Task: estimate the TASK result for the Si_2Ge≡Ge• dangling bond with added F, near the SiO2/relaxed Si0.5Ge0.5(001) interface (located in Si0.5Ge0.5, interface 2 at a distance of 0.5 Å) (remark: one site in one model; one charge is only metastable; a lower structure may be missing; the same calculation in HSE06 missed its lab check).
Answer: thermodynamic charge transition level ε(+2/0) referenced to the Si0.5Ge0.5 valence band maximum -1.49 eV